First-principles data

PET-OMat-S (machine-learned potential) predicts that In3Ga2Al2P7 [No. 160] has a min. optical phonon freq. at Γ (imag. as negative) of 35.81 1/cm.
DFT (r2SCAN) gives ordered In0.25Al0.25Ga0.5P0.75As0.25 [No. 6] a V/N of 22 A^3/atom.
DFT (LDA) predicts that TaNbCSe2 [No. 156] has a formation enthalpy of -0.9 eV atom⁻¹.
rev-vdW-DF2 gives Hf2Mo [Cmcm] a calculated band gap of 0.0 eV.
hybrid DFT (HSE06) predicts that h-magnesium oxide ((11-20) biaxial strain, ε = -0.75%) has a calculated band gap of 5.1 eV. When unstrained MgO (Fm-3m) is measured, the band gap is 8.0 eV (probably optical gap).
DFT (r2SCAN) gives Ga5N2As3 [No. 44] a formation enthalpy of -0.3 eV atom⁻¹.
PET-OMat-S (machine-learned potential) gives ScPd2Au [No. 123] a C44 of 75.31 GPa, a Voigt-Reuss-Hill Poisson ratio ν_VRH of 0.306, a longitudinal sound speed in the polycrystalline material of 4.399 km s⁻¹, an isotropic aggregate V_S of 2.327 km s⁻¹ and a Debye temperature Θ_D from the average sound velocity of 303.5 K.
DFT (r2SCAN) predicts that Pt3Cu2 [No. 164] has a calculated band gap of 0.0 eV.
HSE06+D3(BJ) gives Sn3S5Te [Cm] (on the lattice of W3S5Te) a calculated band gap of 0.0 eV.
DFT-PBEsol gives ordered CuIn0.5Al0.5O2 [No. 10] (remark: doubtful) an ε(0) of 9.
hybrid DFT (HSE06) gives MgCd3SeS3 [R3m] a calculated band gap of 2.4 eV.
GAM gives TaWMoAs3 [No. 146] (keeping the TaWMoP3 lattice) an electronic density of states near the Fermi level (within about 0.2 eV) of 0.441 states/eV per atom.
SCAN+rVV10 gives ordered Si0.5Sn0.5 [No. 44] ([001] axis strained uniaxially by -4.5%) a calculated band gap of 0.0 eV.
EAM (force field) predicts that Pd3Au [No. 139] ((100) biaxial strain, ε = -1.5%) has a min. optical phonon freq. at Γ (imag. as negative) of 110.5 1/cm.
hybrid DFT (HSE06) predicts that HfPtNiZn [No. 216] ((111)-plane biaxial strain: +2%, cell clamped out of plane) has a min. optical phonon freq. at Γ (imag. as negative) of 79.78 1/cm.
DFT (r2SCAN) gives Sb2AlNAs2 [No. 156] an electronic density of states near the Fermi level (within about 0.2 eV) of 0.363 states/eV per atom.
PET-OMat-S (machine-learned potential) predicts that ordered LiGe0.5Si0.5S2 [No. 42] has a formation enthalpy of -0.8 eV atom⁻¹.
DFT (r2SCAN) gives ordered Mg0.25Cd0.75Te [No. 215] a formation enthalpy of -0.7 eV atom⁻¹.
DFT-PBEsol gives ordered InAs0.75Sb0.25 [No. 115] a V/N of 30 A^3/atom.
MS2 gives CsH2I [No. 59] a V/N of 32 A^3/atom.
DFT (LDA) predicts that Mg3Hf2Ru [No. 123] has a V/N of 19 A^3/atom.
MACE-MPA-0 (machine-learned potential) gives CrWPt8Pd2 [Fmmm] an isotropic aggregate V_S of 2.199 km s⁻¹ and a Debye temperature Θ_D from the average sound velocity of 296.0 K.
DFT-PBEsol predicts that WPt2Ni [No. 119] (keeping the TaPt2Ni lattice) has an electronic density of states near the Fermi level (within about 0.2 eV) of 0.693 states/eV per atom, an average Fermi velocity of 3.788 10⁵ m/s, a maximum local spin moment of 0.000 Bohr magnetons, a ħω_p (directional average) of 4.598 eV, a Drude ħω_p (ab-plane component) of 5.203 eV and an intraband plasma energy for polarisation parallel to the c axis of 3.050 eV.
DFT-PBEsol predicts that CaGa2SiP4 [No. 121] has a V/N of 22 A^3/atom.